compound & space group & system & lab value & method & remark & result \\
\hline
Ti5Fe4Rh & P4/mmm & - & - & TM & - & formation enthalpy -0.5 eV/atom \\
Ti4CdSb & P-6m2 & - & - & SevenNet-l3i5 (machine-learned potential) & - & formation enthalpy -0.3 eV/atom \\
Co4Pt5In & P4/mmm & - & - & HSE & doubtful: the cell isn't fully relaxed & near-Fermi-level density of states (DOS, window half-width ≈ 0.2 eV) 0.288 states/eV per atom; spin polarisation of the electronic states near the Fermi level -26.63 %; largest on-site spin moment 2.473 Bohr magnetons \\
TiCo4Ni & F-43m & - & - & MACE-MPA-0 (machine-learned potential) & - & formation enthalpy -0.1 eV/atom \\
RhIn2 & Fm-3m & - & - & HSE & - & cell volume per atom 21 Å³ per atom \\
TiTaGe & P4/nmm & - & - & rSCAN & doubtful: it includes the strain energy of another functional's geometry & formation enthalpy -0.5 eV/atom \\
MgPd5Al4 & P4/mmm & -3% biaxial strain in the (100) plane, other dimensions held & - & HSE & - & near-Fermi-level density of states (DOS, window half-width ≈ 0.2 eV) 0.253 states/eV per atom \\
manganese ditelluride & Cmce & - & MnTe2 (pyrite, Pa-3): ordered moment = 5 μB (for Mn) & v2-sregTM & - & near-Fermi-level density of states (DOS, window half-width ≈ 0.2 eV) 0.534 states/eV per atom; spin polarisation of the electronic states near the Fermi level 27.25 %; largest on-site spin moment 3.153 Bohr magnetons \\
La2CoSn & Pnma & - & - & r²SCAN & doubtful: it includes the strain energy of another functional's geometry & formation enthalpy -0.5 eV/atom \\
Zn2SnSe4 & I-4 & - & - & MACE-MPA-0 (machine-learned potential) & without LO-TO splitting & highest-frequency Γ mode without LO–TO splitting 212 cm-1 \\
Sb3AsS3 & R-3m & biaxially strained by +1.5% in the (0001) plane, cell otherwise fixed & - & r2SCAN+D3(BJ) & - & near-Fermi-level density of states (DOS, window half-width ≈ 0.4 eV) 0.082 states/eV per atom; strain-induced change in total energy 4.497 meV atom⁻¹; mean in-plane normal stress in the tension-positive convention 1.904 GPa \\
Mg4Mo3WN8 & Imm2 & - & - & r²SCAN & - & lattice parameter along the a axis 2.912 Å; b-axis length 21.06 Å; cell length c 5.044 Å; ρ_calc 7.312 g cm⁻³; average nearest-neighbor distance 2.125 Å; distance from nitrogen to the closest atom in its first coordination shell 2.109 Å \\